HSE06 hybrid DFT gives S at a substitutional site paired with an interstitial O atom (S_Si–O_i) in diamond cubic elemental silicon (minimum-energy configuration at every charge state) (remark: a charge isn't stable at this strain) a charge transition level ε(+1/0) relative to the VBM at -2% biaxial strain in the (001) plane, most favorable defect orientation of 0.233 eV.